Simulation summary

the reaction MoF6(g) + 3/2 H2(g) + NH3(g) → MoN(s) + 6 HF(g) was studied in RPBE//rev-vdW-DF2 (remark: this method missed its lab check, putting depositions too far uphill), where its electronic reaction energy equals 1.50 eV, its reaction free energy with each gas at 1 bar (200 °C) equals -0.13 eV, its reaction free energy with each gas at 1 bar (300 °C) equals -0.48 eV and its reaction free energy with each gas at 1 bar (400 °C) equals -0.83 eV.

Within rev-vdW-DF2, the reaction 13/2 [AlH(CH3)2]2(g) + [NiCl2]2(g) → Ni2Al3(s) + 6 Al(CH3)3(g) + 4 Al(CH3)2Cl(g) + 13/2 H2(g) (remark: this method missed its lab check, putting depositions too far uphill) is found to have an electronic reaction energy of -5.49 eV, a reaction free energy with each gas at 1 bar (200 °C) of -11.76 eV, a reaction free energy with each gas at 1 bar (300 °C) of -12.96 eV and a reaction free energy with each gas at 1 bar (400 °C) of -14.16 eV.

Within optB88-vdW//rev-vdW-DF2, the reaction 22/5 Ti5Si3(s) + Si2Cl6(g) → 19/5 Ti5Si4(s) + 3 TiCl2(s) (remark: not checked against measurements) is found to have an electronic reaction energy of -6.50 eV, a reaction free energy with each gas at 1 bar (200 °C) of -4.98 eV, a reaction free energy with each gas at 1 bar (300 °C) of -4.68 eV and a reaction free energy with each gas at 1 bar (400 °C) of -4.38 eV.

Within RPBE//rev-vdW-DF2, the reaction TiCpCl3(g) + 17/3 SiH2Cl2(g) → TiSi2(s) + 5/3 CH3CCH(g) + 11/3 SiCl2(g) + 4/3 H2(g) + 7 HCl(g) (remark: this method missed its lab check, putting depositions too far uphill) is found to have an electronic reaction energy of 12.39 eV, a reaction free energy with each gas at 1 bar (200 °C) of 7.26 eV, a reaction free energy with each gas at 1 bar (300 °C) of 6.27 eV and a reaction free energy with each gas at 1 bar (400 °C) of 5.28 eV.

the reaction Co(Me-amd)2(g) + 7 CH3CH(CH3)OH(g) → Co(s) + 7 CH3C(CH3)O(g) + 2 N2(g) + 8 CH4(g) (Me-amd: N,N'-dimethylacetamidinate) was studied in rev-vdW-DF2 (remark: this method missed its lab check, putting depositions too far uphill), where its electronic reaction energy equals -2.13 eV, its reaction free energy with each gas at 1 bar (200 °C) equals -9.61 eV, its reaction free energy with each gas at 1 bar (300 °C) equals -10.95 eV and its reaction free energy with each gas at 1 bar (400 °C) equals -12.27 eV.

Within optB88-vdW//rev-vdW-DF2, the reaction 1/2 [Cu(iPr-amd)]2(g) + 1/2 H2O2(g) → Cu(s) + CH3CH(CH3)NC(CH3)NC(CH3)CH3(g) + H2O(g) (iPr-amd: N,N'-diisopropylacetamidinate) (remark: this method missed its lab check, putting depositions too far uphill) is found to have an electronic reaction energy of -1.14 eV, a reaction free energy with each gas at 1 bar (200 °C) of -2.14 eV, a reaction free energy with each gas at 1 bar (300 °C) of -2.33 eV and a reaction free energy with each gas at 1 bar (400 °C) of -2.52 eV.

Within optB88-vdW//rev-vdW-DF2, the reaction 2 HfSi(s) + Si2H6(g) → 2 HfSi2(s) + 3 H2(g) (remark: not checked against measurements) is found to have an electronic reaction energy of -0.46 eV, a reaction free energy with each gas at 1 bar (200 °C) of -1.47 eV, a reaction free energy with each gas at 1 bar (300 °C) of -1.65 eV and a reaction free energy with each gas at 1 bar (400 °C) of -1.84 eV.

Within r²SCAN+rVV10//rev-vdW-DF2, the reaction 2 WOCl4(g) + 3/2 Si2H6(g) → W(s) + WO2Cl2(g) + 3 SiCl2(g) + 9/2 H2(g) (remark: this method missed its lab check, putting depositions too far uphill) is found to have an electronic reaction energy of 1.94 eV, a reaction free energy with each gas at 1 bar (200 °C) of -1.55 eV, a reaction free energy with each gas at 1 bar (300 °C) of -2.21 eV and a reaction free energy with each gas at 1 bar (400 °C) of -2.86 eV.